- HfMn2Si2 [I4/mmm]: r²SCAN Bader partial charge averaged over Hf sites 1.67 e, Bader partial charge averaged over Mn sites 0.13 e, Bader partial charge averaged over Si sites -0.96 e
- Zn4Te3Se [P-43m]: r2SCAN+rVV10 Bader partial charge averaged over Zn sites 0.65 e, Bader partial charge averaged over Te sites -0.60 e, Bader partial charge averaged over Se sites -0.82 e
- rhombohedral Mg<sub>4</sub>Pd<sub>2</sub>CuAu [R-3m, #166]: r²SCAN Bader partial charge averaged over Mg sites 1.59 e, Bader partial charge averaged over Pd sites -1.69 e, Bader partial charge averaged over Cu sites -1.13 e, Bader partial charge averaged over Au sites -1.84 e
- monoclinic NpO(AsO<sub>4</sub>) [C2/c, #15]: r²SCAN Bader partial charge averaged over Np sites 2.84 e, Bader partial charge averaged over As sites 2.88 e, Bader partial charge averaged over O sites -1.14 e
- Fe3Sb(PO4)6 [R3]: r2SCAN+U Bader partial charge averaged over Fe sites 2.10 e, Bader partial charge averaged over Sb sites 3.32 e, Bader partial charge averaged over P sites 3.91 e, Bader partial charge averaged over O sites -1.38 e
- orthorhombic BaAgScS<sub>3</sub> [Pnma, #62]: r²SCAN Bader partial charge averaged over Ag sites 0.25 e, Bader partial charge averaged over Ba sites 1.49 e, Bader partial charge averaged over Sc sites 1.88 e, Bader partial charge averaged over S sites -1.21 e
- Nb2Rh5Si [Pbam]: r²SCAN Bader partial charge averaged over Nb sites 1.47 e, Bader partial charge averaged over Rh sites -0.71 e, Bader partial charge averaged over Si sites 0.60 e
- LaPtGa [Pnma]: r²SCAN Bader partial charge averaged over La sites 1.50 e, Bader partial charge averaged over Pt sites -1.58 e, Bader partial charge averaged over Ga sites 0.08 e